Gd1 Nb1 O4 (No. 15), Ru_Nb, sublattice concentration 1/4 / LDA+U (remark: doubtful: a missing or small moment may come from starting with too little spin, or none) / net magnetic moment of the simulation cell (spin only): 29 μ_B
ordered Mg0.5Zn0.5Ga2O4 (No. 12), neutral V_Ga (4-fold site), cell size N_atoms = 28 / r²SCAN+rVV10 / net magnetic moment of the simulation cell (spin only): 3 μ_B / largest atomic spin magnetic moment: 0.612 μ_B